| compound | symmetry | system | theory | remark | result |
|---|---|---|---|---|---|
| Hf2TiCN2 | P-3m1 | Nb substituting for Hf, 1 in 8 | r2SCAN meta-GGA | - | a-axis lattice constant 3.165 angstrom; lattice constant c 7.679 angstrom; average bond length at the dopant site (6 nearest neighbors) 2.256 angstrom; relative change in mean atomic volume -0.773 % |
| Hf2S8SnTi | P2/m, no. 10 | - | vdW-DF-cx | doubtful: the gap is so narrow that the bands may be inverted | m_e* 0.47 mₑ |